Computed values

Ru4AlSi3 (space group Im-3m) by DFT-r2SCAN => bulk modulus K 272 GPa
Ni3CuGe6(112) surface (space group I4/mmm), spin-unpolarized by DFT-r2SCAN => work function Φ 4.51 eV
BaPbTi2O6 (space group R3m) by r2SCANh => volume per atom 12.7 Å³/atom
KLiHfO3 (space group Cmcm) by r2SCANh => low-frequency dielectric constant 12.4